When acetylacetone (enol) adsorbed on AlN(10-10), with one NH2 on each top Al and one H on each top N (not dissociated, surface concentration 1.08E14 cm-2) is calculated with ωB97M-V//r2SCAN+rVV10 (remark: not checked against measurements; at best metastable, as a reacted form is lower in r2SCAN+rVV10), the adsorbate binding energy E_b (more negative = stronger binding) is -0.58 eV. When aniline adsorbed on α-quartz SiO2(0001) with 9.7 F per nm² (not dissociated, surface concentration 0.70E14 cm-2) is calculated with rev-vdW-DF2//r2SCAN+rVV10 (remark: not checked against measurements), the adsorbate binding energy E_b (more negative = stronger binding) is -0.50 eV. When clean Si0.5Ge0.5(100)-p(2×2) with buckled dimers and adsorbed TaCl5 (not dissociated, surface concentration 0.82E14 cm-2) is calculated with ωB97M-V//r2SCAN+rVV10 (remark: the same calculation in r2SCAN+rVV10 missed its lab check; partly dissociated, with a bond stretched by over 18%; one random arrangement of the alloy), the adsorbate binding energy E_b (more negative = stronger binding) is -2.32 eV. We ran optB88-vdW//rev-vdW-DF2 on adsorbed HCOOH on the iridium (111) surface already bearing 1.9 methylcyclopentadienyl groups per square nanometer (periodic surface cell of 1.61 square nanometres) (remark: the same calculation in rev-vdW-DF2 missed its lab check on clean surfaces) and found that its adsorption energy ΔE_ads (exothermic negative) is -0.68 eV. When N2H4 on the (0001) surface of ruthenium precovered with 5.9 C2H5 species per nm² (periodic surface cell of 1.02 square nanometres) is calculated with r2SCAN+rVV10//rev-vdW-DF2 (remark: the same calculation in rev-vdW-DF2 missed its lab check on clean surfaces), the adsorption energy ΔE_ads (exothermic negative) is -0.69 eV and the change in E_ads with respect to the pristine surface (positive = less strongly bound) is 1.22 eV. We ran rev-vdW-DF2 on adsorbed Si2H6 on CoSi(100) (mixed Co/Si termination, 13.7 Si/nm² preadsorbed) (periodic surface cell of 1.17 square nanometres) (remark: this method missed its lab check on clean surfaces) and found that its adsorption energy ΔE_ads (exothermic negative) is -0.41 eV. When RuCp2 adsorbed on bare C54-TiSi2(001) (coverage 0.64 per nm², intact) is calculated with optB88-vdW (remark: not checked against measurements; partly dissociated, with a bond stretched by over 18%; the thin slab distorts; the surface is metastable, as it has a lower form; a bond of the surface opens), the adsorbate binding energy E_b (more negative = stronger binding) is -2.70 eV. We ran ωB97M-V//r2SCAN+rVV10 on EtSH adsorbed on bare Ge(111), with adatoms and rest atoms (2×2) (not dissociated, surface concentration 0.60E14 cm-2) (remark: the same calculation in r2SCAN+rVV10 missed its lab check; a bond of the surface opens) and found that its adsorbate binding energy E_b (more negative = stronger binding) is -0.72 eV.